First-principles data

Q: What does r2SCAN+D3(BJ) give for ZrSSe (P21/m)?
A: The structural energy difference relative to the P3m1 form is 1.88 meV per atom.